First-principles data

NaAuZn (Pnma)
functional: r²SCAN+rVV10, from the optical spectrum
plasma frequency of the conduction electrons: 5.40 eV

3R-Ta2CS2 (R-3m)
functional: r²SCAN, from the optical spectrum
plasma frequency of the conduction electrons: 2.21 eV

B2 PtAl (#221)
functional: r²SCAN, from the optical spectrum
plasma frequency of the conduction electrons: 8.22 eV

Hg1 Li9 (#166), wavelength: 555, thickness: 10
functional: PBEsol, from the optical spectrum
plasma frequency of the conduction electrons: 5.43 eV